CsNb<sub>3</sub>O<sub>6</sub> (#193) by DFT-r2SCAN → magnetic moment 0.00 μB per atom
Ti<sub>2</sub>ZnN (#63) by DFT-r2SCAN → magnetic moment 0.00 μB per atom
Pt<sub>2</sub>FeAl (#59) by DFT-r2SCAN → magnetic moment 0.00 μB per atom
AlTi<sub>4</sub>N<sub>4</sub> (#87) by DFT-r2SCAN → magnetic moment 0.00 μB per atom
ZrNbBi (I4/mmm) by r2SCAN+rVV10 → magnetic moment 0.00 μB per atom
NaMn<sub>5</sub>Ir<sub>4</sub>As (#129) by DFT-r2SCAN → magnetic moment 0.00 μB per atom
RbScTe<sub>2</sub> (#166) by r2SCAN+rVV10 → magnetic moment 0.00 μB per atom
Be2NiAl2GeO8 (P21/c) by r2SCAN+U → magnetic moment 0.00 μB per atom
Mn2Os3Si (I4/mmm) by DFT-r2SCAN (remark: the magnetic order is undecided) → magnetic moment 1.00 μB per atom
Be<sub>2</sub>HfN<sub>2</sub> (#166) by DFT-r2SCAN → magnetic moment 0.00 μB per atom
YBiAsI<sub>3</sub> (#143) by r2SCAN+rVV10 → magnetic moment 0.00 μB per atom
PbTiO<sub>3</sub> (lead titanium oxide) (#148) by DFT-HSE06 → magnetic moment 0.00 μB per atom